Simulation summary

formula; symmetry; case; method; remark; result
monoclinic NaHfZrN3; No. 12; -; rev-vdW-DF2; doubtful: it includes the strain energy of another functional's geometry; E_f -1.59 eV/atom
tetragonal Ti3Cu2; No. 139; -; EAM (force field); -; mean atomic volume 15.4 Å³ per atom
NaLiS; P42/mmc; -; PBEsol; -; mean atomic volume 19.6 Å³ per atom
cubic MgTiPdIn; No. 216; in the MgScPdIn lattice; LDA; -; "DOS within ~0.2 eV of EF 0.588 states/eV per atom; average Fermi velocity 3.573 10⁵ m/s"
tetragonal CaPd2SiAs; No. 107; -; r2SCAN; -; E_f -0.86 eV/atom
trigonal AlIn5P6; No. 162; -; PBEsol; -; calculated band-gap energy 0.00 eV
tetragonal Hf2Pd3Ag; No. 99; -; BEEF-vdW; -; "DOS within ~0.2 eV of EF 0.392 states/eV per atom; shear modulus (VRH average) 56.19 GPa; modulus of elasticity (Hill average) 148.7 GPa; stiffness matrix element C11 185.3 GPa; stiffness matrix element C12 134.6 GPa; stiffness matrix element C13 99.66 GPa"
monoclinic La3PSe2; No. 12; -; PET-OMAD-S (machine-learned potential); -; mean atomic volume 27.2 Å³ per atom
tetragonal InGaTe2; No. 123; at a pressure of 6 GPa; HSEsol; doubtful; average Fermi velocity 8.400 10⁵ m/s
tetragonal TiRh2Ga; No. 123; -; PBEsol; -; K0 212 GPa
rhombohedral PtGe4S2Se3; No. 160; -; r2SCAN; -; mean atomic volume 19.9 Å³ per atom
trigonal KCdSbCl6; No. 149; (0001) biaxial strain, ε = -2%; optPBE-vdW; -; calculated band-gap energy 3.42 eV